Simulation summary

ScPbIO6 (P312), neutral native Sc interstitial, 27-atom cell, from the pure elements | optB88-vdW (remark: doubtful: it includes the strain energy of another functional's geometry) | E_form: -8.3 eV
CaEuPBr (P2/m) | hybrid DFT (HSE06) | net magnetic moment μ: 1.8 μB/atom